Relaxed structures from a DFT study of the reaction Ti-O + H2S → Ti-SH + H-O of one molecule with one Ti-O bond in amorphous TiO2

They can include metastable forms, forms that only their symmetry keeps from distorting, and reference structures, such as a clean host or a free molecule. Many lattices were held, and may come from another functional. Learned potentials proposed many of the starting structures, and made any amorphous part.

A cell of the film with the gas or its products, at a minimum along the reaction's path (2 H, 72 O, 1 S and 36 Ti atoms), relaxed in r2SCAN+rVV10:
111
Lattice="10.7919 -0.0655 -0.2693 -0.0672 10.9667 -0.2822 -0.2748 -0.2858 10.7165" pbc="T T T"
O 10.547 1.419 -0.277
O 9.592 9.473 -0.237
O 6.969 10.313 -0.121
O 8.275 5.292 -0.001
O 1.099 6.509 0.021
Ti 3.115 10.079 -0.007
O 1.455 10.656 0.039
O 2.532 2.592 0.19
Ti 7.144 3.355 0.15
Ti 6.504 6.587 0.204
Ti 4.075 3.604 0.424
O 5.874 4.821 0.449
Ti 10.562 10.775 0.516
O 4.168 0.598 0.755
Ti 0.879 2.837 0.823
O 6.716 1.619 0.923
O 5.392 7.748 0.997
O 3.139 6.52 1.343
O 10.231 6.04 1.425
O 3.185 9.289 1.66
O 9.154 0.642 1.774
O 8.085 3.477 1.752
O 7.612 6.898 1.814
O 1.621 4.326 1.95
Ti 7.362 -0.043 2.003
Ti 8.673 5.289 2.025
Ti 1.444 6.249 2.007
O 4.446 3.591 2.227
O 5.76 10.131 2.419
Ti 4.885 8.613 2.519
O 0.379 10.193 2.506
O 0.418 2.246 2.554
O 8.246 9.56 2.917
Ti 9.121 2.177 3.022
O 1.377 7.769 3.037
O 9.881 4.039 3.089
O 7.357 1.285 3.293
Ti 2.115 9.587 3.273
Ti 7.799 7.694 3.635
Ti 1.058 3.767 3.68
Ti 9.932 9.956 3.708
O 5.888 7.612 3.838
O 8.341 5.833 3.867
O 9.819 8.036 3.878
O 2.965 0.225 3.995
Ti 4.438 3.874 3.974
O 0.993 5.622 3.969
O 3.634 8.611 4.043
O 3.801 5.662 4.123
O 9.958 0.981 4.295
O 2.675 3.123 4.492
O 4.982 2.066 4.595
O 8.296 2.941 4.642
Ti 0.627 7.324 4.834
O 5.988 4.44 4.873
O 1.011 9.455 4.859
Ti 6.782 1.701 5.039
Ti 9.368 4.564 4.952
Ti 4.1 7.101 5.096
Ti 3.191 1.391 5.292
O 0.105 3.432 5.443
O 7.815 8.22 5.452
O 10.25 6.198 5.701
O 9.669 10.179 5.686
O 7.048 0.078 5.813
O 2.325 7.203 5.757
Ti 10.52 1.696 6.047
O 1.504 0.979 6.089
Ti 7.983 9.734 6.43
O 8.399 4.727 6.49
Ti 6.514 4.655 6.591
O 4.23 0.763 6.739
O 6.524 2.658 6.689
O 4.802 5.897 6.693
Ti 0.809 10.262 6.782
O 4.297 8.254 6.941
O 9.076 1.979 7.066
H 1.828 3.482 7.125
Ti 9.006 6.72 7.085
O 7.084 6.456 7.24
O 0.574 8.383 7.235
O 3.701 3.269 7.329
O 2.548 9.902 7.395
Ti 4.555 10.159 7.52
Ti 2.281 7.95 7.604
O 6.362 9.183 7.725
O 8.803 8.425 7.78
Ti 5.214 2.314 7.917
S 0.81 3.523 7.995
Ti 5.713 7.379 7.997
O 0.106 0.539 8.112
Ti 3.937 4.942 8.132
O 2.466 6.137 8.165
O 5.747 4.188 8.341
O 8.329 -0.206 8.566
O 5.748 0.614 8.559
O 9.679 6.019 8.551
Ti 9.214 1.311 8.779
H 1.522 2.841 8.915
O 4.781 6.457 9.32
O 4.281 9.842 9.289
Ti 7.867 9.128 9.364
O 7.891 2.426 9.532
O 7.029 7.483 9.617
O 2.467 8.164 9.604
O 3.191 4.571 9.939
O 4.947 2.374 9.989
O 10.425 3.67 10.227
Ti 9.828 5.334 10.222
Ti 2.581 6.421 10.252
Ti 5.364 0.408 10.433

A cell of the film with the gas or its products, at a minimum along the reaction's path (2 H, 72 O, 1 S and 36 Ti atoms), relaxed in r2SCAN+rVV10:
111
Lattice="10.7919 -0.0655 -0.2693 -0.0672 10.9667 -0.2822 -0.2748 -0.2858 10.7165" pbc="T T T"
O 10.565 1.474 -0.238
O 10.547 4.1 -0.163
O 9.599 9.517 -0.247
Ti 3.134 10.091 -0.062
O 6.969 10.354 -0.124
O 1.469 10.69 -0.081
O 8.257 5.434 0.003
O 1.103 6.584 0.012
Ti 7.176 3.431 0.117
Ti 6.508 6.661 0.175
O 2.585 2.627 0.293
Ti 4.093 3.643 0.392
O 5.893 4.864 0.389
Ti 10.567 10.815 0.512
O 4.2 0.604 0.714
O 6.761 1.689 0.848
Ti 0.879 2.908 0.809
O 5.392 7.837 0.954
O 3.151 6.613 1.301
O 10.218 6.233 1.466
O 3.205 9.369 1.634
O 9.166 0.693 1.745
O 8.095 3.562 1.723
O 7.582 6.975 1.822
Ti 7.378 0.028 1.981
O 1.68 4.436 1.951
Ti 8.679 5.393 2.008
Ti 1.448 6.352 1.997
O 4.529 3.6 2.197
O 5.793 10.193 2.429
O 0.427 2.354 2.533
Ti 4.917 8.676 2.497
O 0.413 10.235 2.451
O 8.277 9.633 2.889
Ti 9.137 2.258 2.977
O 9.887 4.124 3.077
O 1.418 7.85 3.051
O 7.358 1.388 3.25
Ti 2.185 9.626 3.256
Ti 1.094 3.899 3.645
Ti 7.837 7.786 3.649
Ti 9.969 10.026 3.662
O 5.872 7.65 3.835
Ti 4.467 3.876 3.93
O 8.328 5.909 3.861
O 9.829 8.093 3.875
O 0.989 5.724 3.96
O 3.858 5.684 4.041
O 3.67 8.692 4.022
O 2.907 0.318 4.065
O 10.025 1.009 4.203
O 2.683 3.179 4.45
O 4.965 2.08 4.622
O 8.412 2.926 4.665
O 6.035 4.419 4.834
O 1.021 9.521 4.805
Ti 9.371 4.668 4.923
Ti 0.643 7.417 4.892
Ti 6.803 1.741 5.03
Ti 4.21 7.097 5.019
Ti 3.159 1.489 5.338
O 0.174 3.602 5.45
O 7.79 8.338 5.424
O 10.223 6.24 5.68
O 2.417 7.221 5.667
O 9.709 10.22 5.683
O 7.043 0.119 5.776
Ti 10.54 1.903 5.885
O 1.405 1.014 6.189
Ti 8.025 9.835 6.445
O 8.399 4.731 6.466
Ti 6.507 4.668 6.565
O 4.791 5.9 6.631
O 6.529 2.673 6.686
Ti 0.823 10.202 6.692
O 4.186 0.796 6.76
O 4.314 8.272 6.925
O 9.108 1.752 6.957
O 0.613 8.28 6.991
Ti 9.009 6.728 7.1
O 7.083 6.472 7.205
O 3.612 3.258 7.292
O 2.528 9.887 7.328
Ti 2.336 7.904 7.496
Ti 4.584 10.176 7.485
O 6.372 9.223 7.695
O 8.82 8.441 7.761
Ti 5.172 2.33 7.884
Ti 5.724 7.401 7.989
Ti 3.861 4.922 8.055
O 2.405 6.126 8.102
S 0.593 2.974 8.347
O 5.68 4.206 8.285
O 0.154 0.007 8.506
O 5.773 0.647 8.518
O 9.714 5.983 8.515
O 8.345 -0.154 8.587
H 1.621 2.148 8.57
Ti 9.292 1.449 8.761
O 4.28 9.882 9.237
H 0.685 -0.113 9.329
O 4.747 6.493 9.276
Ti 7.89 9.222 9.325
O 7.973 2.545 9.473
O 2.483 8.184 9.533
O 7.008 7.541 9.579
O 4.939 2.4 9.937
O 3.177 4.599 9.899
Ti 2.6 6.45 10.217
Ti 9.828 5.474 10.266
Ti 5.387 0.45 10.391

A cell of the film after the reaction (2 H, 72 O, 1 S and 36 Ti atoms), relaxed in r2SCAN+rVV10:
111
Lattice="10.7919 -0.0655 -0.2693 -0.0672 10.9667 -0.2822 -0.2748 -0.2858 10.7165" pbc="T T T"
O 10.547 1.48 -0.251
O 9.608 9.522 -0.256
O 10.598 4.129 -0.243
Ti 3.139 10.1 -0.069
O 6.973 10.356 -0.13
O 1.477 10.71 -0.088
O 8.273 5.438 -0.004
O 1.116 6.612 0.017
Ti 7.179 3.437 0.104
Ti 6.521 6.666 0.171
O 2.609 2.612 0.324
Ti 4.098 3.648 0.388
O 5.905 4.868 0.381
Ti 10.572 10.826 0.501
O 4.219 0.598 0.72
O 6.774 1.696 0.832
Ti 0.889 2.909 0.763
O 5.401 7.839 0.948
O 3.169 6.602 1.299
O 10.228 6.219 1.468
O 3.207 9.364 1.623
O 9.165 0.686 1.739
O 8.115 3.562 1.705
O 7.59 6.975 1.818
O 1.678 4.435 1.935
Ti 7.38 0.023 1.978
Ti 8.685 5.394 2.007
Ti 1.464 6.35 1.99
O 4.546 3.616 2.195
O 0.418 10.236 2.442
O 5.795 10.19 2.427
O 0.416 2.362 2.493
Ti 4.919 8.673 2.492
O 8.279 9.633 2.889
Ti 9.136 2.255 2.962
O 1.423 7.846 3.045
O 9.893 4.119 3.083
O 7.357 1.389 3.24
Ti 2.187 9.629 3.246
Ti 1.092 3.89 3.621
Ti 7.844 7.785 3.653
Ti 9.976 10.021 3.654
O 5.875 7.649 3.833
Ti 4.469 3.877 3.928
O 8.33 5.906 3.86
O 9.835 8.09 3.864
O 1 5.716 3.954
O 3.859 5.685 4.044
O 3.671 8.688 4.014
O 2.921 0.313 4.055
O 10.033 1.011 4.186
O 2.68 3.171 4.428
O 4.971 2.083 4.615
O 8.412 2.923 4.656
O 6.037 4.425 4.837
O 1.027 9.516 4.796
Ti 9.372 4.66 4.924
Ti 0.653 7.409 4.88
Ti 6.805 1.739 5.025
Ti 4.218 7.1 5.015
Ti 3.157 1.489 5.33
O 7.803 8.335 5.425
O 0.178 3.6 5.466
O 10.227 6.24 5.674
O 2.419 7.22 5.665
O 9.716 10.219 5.672
O 7.039 0.111 5.765
Ti 10.538 1.891 5.869
O 1.408 1.002 6.158
Ti 8.034 9.846 6.441
O 8.406 4.725 6.469
Ti 6.511 4.668 6.564
O 4.8 5.91 6.633
O 6.532 2.672 6.682
Ti 0.836 10.205 6.682
O 4.188 0.801 6.752
O 9.096 1.723 6.928
O 4.319 8.276 6.918
O 0.617 8.286 6.991
Ti 9.014 6.738 7.09
O 3.63 3.277 7.249
O 7.093 6.471 7.207
O 2.535 9.888 7.316
Ti 2.338 7.903 7.492
Ti 4.59 10.181 7.476
O 6.378 9.223 7.692
O 8.83 8.444 7.757
Ti 5.17 2.332 7.874
Ti 3.863 4.92 8.045
Ti 5.727 7.402 7.984
O 2.397 6.121 8.102
H 0.067 4.062 8.22
O 5.68 4.207 8.283
S 0.649 2.855 8.36
O 0.171 0.045 8.486
O 5.78 0.652 8.506
O 9.745 5.99 8.5
O 8.352 -0.155 8.578
Ti 9.28 1.471 8.738
O 4.281 9.894 9.227
H 0.708 -0.061 9.308
O 4.747 6.5 9.272
Ti 7.895 9.228 9.32
O 7.969 2.564 9.447
O 2.495 8.19 9.527
O 7.018 7.542 9.575
O 4.94 2.403 9.929
O 3.178 4.599 9.894
Ti 2.619 6.458 10.215
Ti 9.835 5.5 10.262
Ti 5.394 0.456 10.383

A cell of the film with the gas or its products, at a minimum along the reaction's path (2 H, 72 O, 1 S and 36 Ti atoms), relaxed in r2SCAN+rVV10:
111
Lattice="10.7919 -0.0655 -0.2693 -0.0672 10.9667 -0.2822 -0.2748 -0.2858 10.7165" pbc="T T T"
O 10.51 1.541 -0.268
O 9.642 9.564 -0.332
O 7.008 10.364 -0.151
O 8.397 5.303 -0.064
O 1.246 6.506 -0.036
Ti 3.158 10.181 -0.028
O 2.638 2.616 0.122
Ti 7.206 3.407 0.137
O 1.514 10.837 0.071
Ti 6.588 6.649 0.18
Ti 4.144 3.633 0.467
O 6.002 4.894 0.516
Ti 10.602 10.834 0.485
O 4.244 0.691 0.736
Ti 0.983 2.897 0.705
O 6.77 1.642 0.914
O 5.514 7.831 0.995
O 10.341 6.058 1.344
O 3.261 6.623 1.35
O 3.26 9.37 1.625
O 9.178 0.694 1.708
O 8.211 3.495 1.7
O 7.751 6.961 1.742
O 1.767 4.363 1.836
Ti 8.784 5.336 1.948
Ti 1.557 6.294 1.924
Ti 7.369 0.082 1.969
O 4.54 3.592 2.263
O 0.496 2.325 2.449
O 0.387 10.162 2.434
O 5.798 10.233 2.419
Ti 4.944 8.696 2.496
Ti 9.204 2.236 2.921
O 8.288 9.61 2.896
O 1.439 7.819 2.95
O 9.972 4.086 3.053
Ti 2.15 9.64 3.235
O 7.434 1.432 3.281
Ti 1.188 3.819 3.57
Ti 7.848 7.763 3.554
Ti 9.997 9.937 3.662
O 2.834 0.377 3.843
O 8.407 5.852 3.796
O 6 7.704 3.781
O 9.881 8.034 3.809
O 1.108 5.665 3.863
Ti 4.515 3.897 4.004
O 3.682 8.661 4.017
O 10.099 0.941 4.084
O 3.925 5.698 4.136
O 2.739 3.184 4.464
O 5.021 2.087 4.699
Ti 0.711 7.384 4.729
O 8.646 2.822 4.765
O 6.133 4.407 4.834
O 1.065 9.458 4.801
Ti 9.476 4.68 4.885
Ti 6.87 1.799 5.047
Ti 4.08 7.152 5.125
Ti 3.24 1.336 5.257
O 0.287 3.537 5.379
O 7.953 8.27 5.412
O 10.361 6.227 5.622
Ti 10.496 1.827 5.69
O 2.344 7.21 5.747
O 9.718 10.314 5.652
O 7.148 0.198 5.785
O 1.404 1.076 6.17
O 4.151 0.177 6.279
O 8.481 4.863 6.4
Ti 8.027 9.784 6.395
H 1.73 3.775 6.631
Ti 6.6 4.761 6.558
O 6.823 2.779 6.7
O 4.829 5.867 6.688
Ti 0.735 10.316 6.883
Ti 9.097 6.831 7.001
O 4.282 8.224 6.953
O 9.604 2.177 7.229
O 7.143 6.564 7.158
O 0.543 8.365 7.187
O 4.121 3.078 7.309
O 2.508 9.903 7.512
Ti 4.508 10.12 7.46
Ti 2.249 8.001 7.63
O 8.839 8.519 7.741
O 6.36 9.211 7.657
S 1.655 3.625 7.964
Ti 5.746 7.4 7.985
Ti 5.66 2.524 8.087
H 0.724 4.595 8.051
Ti 3.928 4.88 8.13
O 2.569 6.231 8.2
O 5.544 0.689 8.439
O 5.904 4.395 8.397
O 8.256 -0.11 8.484
O 0.078 0.19 8.469
O 9.783 6.091 8.459
Ti 9.303 1.32 8.786
O 4.796 6.54 9.342
Ti 7.888 9.21 9.312
O 4.335 9.845 9.331
O 7.745 2.433 9.386
O 7.085 7.53 9.558
O 2.444 8.248 9.636
O 3.366 4.643 10
O 5.085 2.47 10.063
Ti 9.951 5.38 10.133
Ti 2.77 6.534 10.246
O -0.213 3.797 10.309
Ti 5.391 0.433 10.367

A cell of the film with the gas or its products, at a minimum along the reaction's path (2 H, 72 O, 1 S and 36 Ti atoms), relaxed in r2SCAN+rVV10:
111
Lattice="10.7919 -0.0655 -0.2693 -0.0672 10.9667 -0.2822 -0.2748 -0.2858 10.7165" pbc="T T T"
O 10.48 1.515 -0.256
O 9.62 9.538 -0.33
O 7.003 10.361 -0.155
O 8.407 5.289 -0.078
O 1.286 6.467 -0.033
Ti 3.152 10.177 -0.015
O 2.601 2.575 0.13
Ti 7.194 3.411 0.141
O 1.495 10.804 0.06
Ti 6.6 6.641 0.192
Ti 4.107 3.575 0.465
O 6.014 4.889 0.529
Ti 10.586 10.811 0.485
O 4.233 0.694 0.747
Ti 0.952 2.883 0.704
O 6.765 1.637 0.916
O 5.464 7.805 0.957
O 10.337 6.07 1.317
O 3.265 6.606 1.412
O 3.247 9.367 1.638
O 9.178 0.672 1.729
O 8.214 3.481 1.689
O 7.751 6.972 1.703
O 1.751 4.347 1.833
Ti 8.787 5.329 1.915
Ti 1.531 6.281 1.923
Ti 7.362 0.074 1.974
O 4.521 3.585 2.258
O 0.392 10.177 2.449
O 5.793 10.197 2.399
O 0.476 2.313 2.462
Ti 4.934 8.66 2.493
Ti 9.204 2.238 2.926
O 1.423 7.823 2.924
O 8.279 9.621 2.909
O 9.969 4.094 3.03
Ti 2.149 9.639 3.249
O 7.429 1.424 3.28
Ti 7.848 7.764 3.543
Ti 1.179 3.803 3.563
O 6.018 7.69 3.723
Ti 9.988 9.958 3.666
O 1.08 5.667 3.85
O 8.4 5.854 3.759
O 9.874 8.041 3.768
O 2.846 0.364 3.868
Ti 4.495 3.891 3.999
O 3.669 8.623 4.032
O 10.084 0.954 4.127
O 3.872 5.679 4.162
O 2.728 3.161 4.449
O 5.025 2.082 4.698
O 8.627 2.858 4.734
Ti 0.68 7.38 4.679
O 6.107 4.418 4.822
O 1.056 9.437 4.813
Ti 9.471 4.698 4.864
Ti 6.875 1.799 5.042
Ti 3.971 7.123 5.177
Ti 3.255 1.333 5.28
O 0.275 3.564 5.364
O 7.948 8.246 5.4
O 10.323 6.273 5.616
Ti 10.526 1.87 5.714
O 9.711 10.272 5.662
O 7.15 0.195 5.785
O 2.259 7.204 5.803
O 1.402 1.057 6.163
O 4.162 0.151 6.278
O 8.448 4.891 6.367
Ti 8.016 9.768 6.386
Ti 6.566 4.752 6.544
H 1.935 3.715 6.605
O 6.894 2.786 6.682
O 4.755 5.824 6.709
Ti 0.72 10.346 6.887
Ti 9.037 6.809 6.985
O 4.23 8.209 6.974
O 7.074 6.56 7.125
O 9.569 2.174 7.216
O 4.277 3.034 7.251
O 0.529 8.427 7.301
O 2.501 9.938 7.538
Ti 4.525 10.12 7.47
O 6.326 9.196 7.63
Ti 2.213 8.079 7.686
O 8.794 8.503 7.737
S 1.713 3.636 7.924
Ti 5.694 7.383 7.986
Ti 5.783 2.494 8.101
Ti 3.959 4.756 8.134
H 1.694 5.498 8.052
O 2.431 6.194 8.241
O 5.564 0.67 8.445
O 5.929 4.387 8.422
O 8.252 -0.124 8.482
O 0.066 0.232 8.467
O 9.734 6.111 8.459
Ti 9.294 1.317 8.78
O 4.706 6.51 9.31
Ti 7.872 9.2 9.307
O 4.33 9.846 9.342
O 7.704 2.42 9.361
O 7.021 7.523 9.536
O 2.475 8.222 9.665
O 3.355 4.617 10.03
O 5.075 2.46 10.059
Ti 9.982 5.37 10.102
O -0.246 3.765 10.312
Ti 2.859 6.515 10.326
Ti 5.382 0.432 10.377

A cell of the film after the reaction (2 H, 72 O, 1 S and 36 Ti atoms), relaxed in r2SCAN+rVV10:
111
Lattice="10.7919 -0.0655 -0.2693 -0.0672 10.9667 -0.2822 -0.2748 -0.2858 10.7165" pbc="T T T"
O 9.633 9.484 -0.332
O 7.049 10.36 -0.204
O 8.379 5.271 -0.1
O 1.268 6.409 -0.095
Ti 3.184 10.119 -0.068
O 1.5 10.705 -0.048
O 2.558 2.548 0.101
Ti 7.193 3.396 0.169
Ti 6.628 6.605 0.196
Ti 4.084 3.548 0.417
Ti 10.622 10.77 0.433
O 5.986 4.855 0.49
O 4.221 0.66 0.706
Ti 0.911 2.85 0.72
O 6.791 1.604 0.907
O 5.467 7.753 0.934
O 10.339 6.048 1.277
O 3.264 6.514 1.324
O 3.27 9.3 1.574
O 8.224 3.462 1.68
O 7.762 6.939 1.682
O 9.26 0.603 1.807
O 1.721 4.316 1.822
Ti 8.803 5.291 1.906
Ti 1.519 6.248 1.882
Ti 7.4 0.045 1.953
O 4.502 3.571 2.2
O 5.812 10.182 2.322
O 0.452 10.2 2.421
O 0.507 2.259 2.463
Ti 4.973 8.633 2.465
O 1.445 7.802 2.868
O 8.275 9.627 2.933
Ti 9.279 2.166 3.026
O 10.005 4.048 3.005
Ti 2.177 9.608 3.184
O 7.47 1.341 3.279
Ti 7.905 7.755 3.543
Ti 1.186 3.782 3.581
Ti 9.988 10.08 3.611
O 2.98 0.303 3.735
O 8.464 5.857 3.719
O 6.064 7.698 3.68
O 9.915 8.101 3.704
O 1.071 5.66 3.817
Ti 4.486 3.909 3.939
O 3.695 8.591 3.985
O 3.828 5.683 4.077
O 10.127 1.056 4.313
O 2.759 3.121 4.408
O 5.091 2.115 4.632
O 8.436 3.013 4.598
Ti 0.653 7.37 4.629
O 6.069 4.513 4.764
Ti 9.464 4.633 4.837
O 1.106 9.457 4.78
Ti 6.918 1.778 5.012
Ti 3.946 7.104 5.136
Ti 3.361 1.269 5.154
O 0.262 3.592 5.37
O 7.985 8.146 5.4
O 10.313 6.303 5.6
O 9.746 10.117 5.608
O 7.231 0.179 5.788
O 2.245 7.224 5.766
O 1.656 0.943 6.032
O 4.314 0.097 6.179
O 8.414 4.914 6.333
Ti 8.085 9.733 6.346
Ti 0.088 2.039 6.409
Ti 6.542 4.764 6.475
O 6.807 2.81 6.633
O 4.682 5.759 6.625
Ti 0.834 10.329 6.711
Ti 9.002 6.776 6.93
O 4.254 8.189 6.938
O 9.374 2.269 7.118
O 7.012 6.555 7.118
O 0.58 8.502 7.317
O 4.193 2.975 7.353
Ti 4.588 10.119 7.404
O 2.561 9.951 7.471
O 6.362 9.2 7.614
Ti 2.254 8.082 7.662
O 8.811 8.462 7.728
S 1.423 3.501 7.797
O 0.175 0.623 8.043
Ti 3.97 4.726 8.038
H 1.57 5.572 8.011
Ti 5.695 7.404 8.005
Ti 5.791 2.491 8.105
O 2.383 6.116 8.147
O 8.379 -0.141 8.434
O 5.592 0.661 8.435
O 5.882 4.396 8.373
O 9.718 6.063 8.418
Ti 9.254 1.393 8.711
H 1.76 2.735 8.85
O 4.656 6.479 9.247
O 7.672 2.414 9.325
Ti 7.901 9.174 9.281
O 4.367 9.803 9.311
O 7.004 7.519 9.535
O 2.489 8.161 9.597
O 3.301 4.528 9.897
O 5.072 2.422 10.064
O 10.458 3.636 10.06
Ti 9.954 5.337 10.063
Ti 2.839 6.428 10.256
Ti 5.392 0.399 10.363
O 10.219 1.15 10.384

A cell of the film with the gas or its products, at a minimum along the reaction's path (2 H, 72 O, 1 S and 36 Ti atoms), relaxed in r2SCAN+rVV10:
111
Lattice="10.6624 0.0997 0.0212 0.0999 10.5433 0.1123 0.0217 0.1179 11.0755" pbc="T T T"
O 6.722 1.898 0.038
O 2.332 4.575 0.059
O 4.543 5.903 0.141
Ti 7.224 3.61 0.194
O 7.6 5.676 0.34
O 0.274 9.039 0.282
O 3.205 9.12 0.464
Ti 9.229 6.445 0.55
Ti 10.006 2.888 0.923
Ti 5.088 8.8 0.915
O 9.779 1.114 0.956
O 10.385 5.116 0.953
Ti 9.383 9.907 1.24
O 5.806 3.896 1.539
Ti 1.624 8.6 1.523
Ti 1.477 4.98 1.684
O 9.116 7.871 1.711
O 8.344 3.519 1.819
O 1.523 6.861 1.757
O 0.893 3.083 1.935
Ti 4.824 5.538 1.945
O 5.913 9.923 1.994
O 4.563 7.482 2.276
O 3.265 4.927 2.485
O 0.277 9.19 2.797
O 2.694 9.322 2.928
Ti 6.954 3.497 3.029
O 8.576 9.969 3.016
O 6.842 1.723 3.312
O 6.192 5.467 3.391
Ti 5.723 0.194 3.482
O 4.145 0.944 3.478
O 9.638 1.962 3.466
O 1.602 1.193 3.614
O 1.045 4.841 3.619
O 8.998 6.109 3.562
Ti 9.339 8.137 3.566
Ti 0.533 2.782 3.803
Ti 3.723 8.106 3.916
Ti 8.707 0.712 4.338
O 3.964 3.406 4.308
Ti 1.282 10.037 4.285
O 7.664 7.919 4.418
O 5.117 9.061 4.505
O 3.566 6.406 4.634
O 7.642 3.909 4.686
Ti 2.742 4.733 4.67
Ti 3.258 1.776 4.844
Ti 7.325 5.983 4.776
Ti 10.189 5.635 4.924
O 10.526 7.576 4.924
O 10.091 3.78 5.106
O 2.181 8.6 5.144
O 10.229 10.275 5.086
O 7.042 10.497 5.139
O 1.725 2.988 5.282
H 4.676 5.409 5.659
H 5.306 3.516 5.783
Ti 6.785 8.828 5.825
O 2.147 0.459 5.886
O 1.122 5.618 6.014
O 6.084 7.041 6.026
O 4.693 1.486 6.105
O 8.595 1.576 6.132
O 8.698 5.665 6.117
S 5.673 4.737 6.252
Ti 8.589 3.476 6.352
Ti 1.274 7.544 6.435
O 3.146 4.401 6.575
O 8.326 8.9 6.862
O 5.25 9.121 7.125
Ti 1.537 4.075 7.215
O 2.949 7.149 7.155
Ti 4.681 7.395 7.261
Ti 5.121 0.483 7.499
O 7.253 3.44 7.541
Ti 8.747 0.223 7.633
Ti 1.619 0.383 7.617
O 1.257 9.111 7.606
O 10.047 3.706 7.68
O 10.489 1.055 7.818
O 10.592 7.219 7.758
O 1.893 2.398 8.192
O 6.984 10.551 8.233
O 3.487 0.153 8.257
Ti 8.948 7.727 8.27
Ti 5.574 3.584 8.466
O 7.356 6.914 8.71
O 5.42 1.858 8.804
O 1.678 4.946 8.787
O 4.738 6.709 8.933
O 9.568 9.411 8.883
O 8.496 1.392 9.11
Ti 10.002 2.54 9.057
O 3.918 4.117 9.181
Ti 0.673 8.583 9.463
O 1.609 10.291 9.691
O 6.359 4.499 9.8
Ti 3.096 5.895 9.792
Ti 2.382 3.161 9.893
O 2.016 7.385 9.874
Ti 6.863 0.586 10.038
Ti 6.31 6.489 10.133
O 9.757 7.298 10.079
Ti 3.37 10.637 10.272
O 0.577 2.711 10.405
O 8.938 3.481 10.437
O 5.251 10.236 10.445
O 3.16 1.776 10.755
O 6.358 7.979 11.133
O 8.058 10.06 11.129

A cell of the film after the reaction (2 H, 72 O, 1 S and 36 Ti atoms), relaxed in r2SCAN+rVV10:
111
Lattice="10.6624 0.0997 0.0212 0.0999 10.5433 0.1123 0.0217 0.1179 11.0755" pbc="T T T"
O 2.225 4.625 0.094
O 4.469 5.993 0.079
O 7.906 10.138 0.137
Ti 7.186 3.844 0.235
O 0.228 9.056 0.302
O 7.452 5.821 0.437
O 3.163 9.125 0.449
Ti 9.125 6.525 0.593
Ti 5.082 8.901 0.92
O 9.82 1.131 0.95
Ti 9.929 2.884 0.98
O 10.309 5.211 1.042
Ti 9.289 9.952 1.243
O 5.709 3.908 1.538
Ti 1.575 8.675 1.525
Ti 1.396 5.063 1.684
O 9.044 7.978 1.713
Ti 4.806 5.607 1.847
O 1.531 6.937 1.823
O 0.856 3.129 1.93
O 8.224 3.527 1.892
O 5.96 9.902 2.111
O 4.515 7.534 2.267
O 3.294 5.017 2.551
O 0.275 9.218 2.861
O 2.701 9.472 2.897
O 8.6 10.065 3.035
Ti 6.801 3.499 3.076
O 4.145 1.001 3.332
O 9.656 1.984 3.441
O 6.094 5.568 3.351
O 6.854 1.733 3.455
O 9.095 6.169 3.505
Ti 5.714 0.194 3.583
O 1.587 1.235 3.649
O 1.122 4.845 3.636
Ti 9.336 8.194 3.591
Ti 0.538 2.808 3.786
Ti 3.674 8.261 3.849
O 4.171 3.383 4.321
H 4.825 6.169 4.265
O 7.646 7.936 4.32
Ti 8.64 0.799 4.382
Ti 1.216 10.071 4.357
O 5.071 9.086 4.512
O 7.562 4.056 4.641
Ti 2.932 4.639 4.584
Ti 7.432 6.025 4.63
O 3.945 6.424 4.688
Ti 3.308 1.692 4.784
Ti 10.312 5.687 4.896
O 10.054 3.818 5.014
O 10.488 7.626 4.988
O 2.142 8.534 5.042
O 7.086 10.386 5.205
O 10.187 10.377 5.163
O 1.916 3.1 5.301
O 2.098 0.458 5.861
O 4.667 1.112 5.888
O 6.171 6.756 5.899
Ti 6.728 8.675 5.888
O 1.19 5.638 6.019
H 5.352 3.258 6.091
O 8.77 5.701 6.061
O 8.473 1.735 6.162
Ti 8.63 3.657 6.362
O 3.445 4.749 6.484
Ti 1.311 7.543 6.485
Ti 4.487 6.267 6.823
O 8.373 8.832 6.816
S 6.064 4.047 6.915
O 2.993 7.241 7.058
O 5.351 8.892 7.056
Ti 1.623 3.994 7.192
Ti 5.046 0.126 7.371
O 10.519 3.67 7.397
Ti 8.731 0.211 7.613
Ti 1.553 0.412 7.619
O 1.191 9.147 7.577
O 10.443 1.133 7.799
O 10.657 7.201 7.867
O 2.114 2.384 8.151
O 8.342 3.699 8.175
Ti 8.964 7.727 8.23
O 6.998 10.326 8.318
O 3.539 10.488 8.349
O 5.388 1.58 8.519
O 7.356 6.963 8.64
O 1.873 4.93 8.714
O 4.666 6.403 8.709
Ti 9.699 2.754 8.927
O 9.555 9.418 8.876
O 8.441 1.34 9.098
Ti 5.504 3.262 9.108
Ti 0.632 8.591 9.45
O 3.948 3.927 9.528
O 1.517 10.307 9.667
O 6.485 4.708 9.751
Ti 3.073 5.936 9.819
Ti 6.766 0.623 9.897
Ti 6.185 6.582 9.926
O 2.006 7.4 9.882
Ti 2.216 3.13 9.958
O 9.683 7.323 10.119
Ti 3.292 10.621 10.249
O 0.417 2.857 10.282
O 6.438 2.368 10.623
O 8.845 3.51 10.591
O 5.175 10.403 10.585
O 2.951 1.72 10.81
O 6.208 8.078 10.989
